DFT (r2SCAN) gives Ga2SrBa2O6 [C2/m, #12] a volume per atom of 17.4 Å3/atom.